In2GaP2Sb (010) surface in Cm, thickness t = 8.4 Å by DFT-r2SCAN => ionization energy 5.15 eV
ZrSnS4 in Imma, (110) surface, 5.1 Å film by rSCAN => ionization energy 6.30 eV
W2S3Se in Cm, sheet, 2 layers by optB88-vdW (remark: doubtful) => ionization energy 5.81 eV
Al2Te3 in Cc, (010) surface, 12.7 Å film by DFT-r2SCAN => ionization energy 5.30 eV